## Ti (0001) (P6$_{3}$/mmc) deposited on ThO$_{2}$ (111) (Fm$\bar{3}$m)
r²SCAN+rVV10 results
minimum distance across the interface d$_{min}$: 2.08 Å
potential step due to the interface dipole: 2.22 eV

## Mo$_{2}$C (010) (Pbcn) deposited on BAs (110) (F$\bar{4}$3m)
r²SCAN+rVV10 results
minimum distance across the interface d$_{min}$: 1.60 Å
potential step due to the interface dipole: -0.924 eV